According to r²SCAN on HSE06 geometries, vanadium replacing silicon in β-SiC (3C polytype, charge 0, spin 1/2, about D2d symmetry, nucleus: C with 4 Si at 1.88 to 1.89 Å, 4.76 Å from the atom with the most spin, mean of 8 alike) (remark: in a test radical the isotropic part was over 25% off the all-electron value) has an isotropic ¹³C hyperfine coupling a of 1.96 MHz and an axial ¹³C hyperfine coupling b (A∥ = a + 2b) of 0.19 MHz.